Computed values

Crystal	Space group	Method	Formation energy from the elements [eV/atom]
W2Re10C7	P-6m2	r²SCAN	-0.10
Al3C2N	R-3m	r²SCAN	-0.57